[r²SCAN+rVV10] Sr8BiSb3Se2 (C2): total magnetic moment per atom = 0.00 Bohr magnetons per atom